Simulation summary

According to MS0, the (001) surface of Ba5Bi2O2 (space group C2/m) (15.5 Å film) (remark: doubtful: it includes the strain energy of another functional's geometry) has a γ_surf of 0.43 J m-2. At the SevenNet-l3i5 (machine-learned potential) level, Nb1 Se3 Ta2 (space group R32, no. 155) shows a volume per atom of 18.5 Å^3/atom. At the PET-OMat-S (machine-learned potential) level, Ge6 Sc3 Si6 Y1 (space group Cm, no. 8) shows a GH of 51.22 GPa, a VRH Young's modulus of 126.7 GPa, a Γ-point frequency of the computational cell's topmost phonon branch of 398.1 cm⁻¹, a ΔH_mix relative to Y2Si3Ge3 (C2/m) and Sc2Si3Ge3 (C2/m) of 8.275 meV/atom, a polycrystalline Poisson's ratio ν (Hill average) of 0.237 and a longitudinal wave speed cL in a polycrystal of 5.634 km s⁻¹. At the WC level, a (100)-oriented surface of Pt1 Si2 Ti2 (space group P4/mbm, no. 127) (d_slab = 6.2 Å) (remark: doubtful: it includes the strain energy of another functional's geometry) shows a γ_surf of 2.29 J m-2. According to MACE-MPA-0 (machine-learned potential), Bi1 Na1 Rb1 Tl1 (space group R3m, no. 160) has a frequency of the lowest Γ-point optical mode (negative values denote imaginary frequencies) of 40.75 cm⁻¹. According to optB88-vdW, Te incorporated on the Se sublattice (TeSe) (site 1 of 3) in Nb1 S3 Se3 Sn2 (space group P3m1, no. 156) (1 out of 12) has a DOS within ~0.4 eV of EF of 0.262 states/eV per atom. At the DFT-HSE06 level, a (100)-oriented surface of Al4 Ni3 Ti1 (space group I4/mmm, no. 139) (d_slab = 9.7 Å) shows a calculated band-gap energy of 0.00 eV. At the HLE17 level, neutral Cu in an interstitial position (Cu_i) in Ag1 Cl2 Cs1 (space group P4/nmm, no. 129) (cell size N_atoms = 32) (remark: doubtful: the moment doesn't fit the electron count, so bands are partly filled on this k-mesh) shows a M_tot per cell of 0.501 Bohr magnetons and a largest atomic spin magnetic moment of 0.031 Bohr magnetons.